Compound, Space group, Case, Theory, Surface energy γ [J m-2]
Hf2TaN4, Fd-3m, (311)-oriented surface, r2SCAN, 1.70
SrCaTi2O6, Pmc2_1, (201)-oriented surface, r2SCAN, 1.28
ZrBi, Cmcm, (021)-oriented surface, LDA, 1.20
Al2BiAs, I-42d, (110) surface, r2SCAN+rVV10, 0.73
TaNbO4, C2/m, (010)-oriented surface, r2SCAN, 1.12
SmSbO4, P21/c, (012) surface, r2SCAN, 1.22
NaAsS2, R-3, (4-1-32) surface, r2SCAN, 0.20
Hf3NiO, Cmcm, "(130)-oriented surface, spin-unpolarized", r2SCAN, 1.83
PtICl, R-3m, (01-12)-oriented surface, r2SCAN+rVV10, 0.15
La4Sb2O, I4/mmm, (001)-oriented surface, r2SCAN+rVV10, 0.64
CuSn2As3, Cc, (010)-oriented surface, r2SCAN, 0.64
AgGaTeSe, I212121, (101) surface, r2SCAN, 0.34
CaPdCu, Pnma, (210) surface, r2SCAN, 0.99
SiTe, P-3m1, (0001)-oriented surface, r2SCAN+rVV10, 0.07
KHoTe2, R-3m, (0001)-oriented surface, r2SCAN+rVV10, 0.53
ScZr2Sb, P4_2/mmc, (221)-oriented surface, r2SCAN, 1.32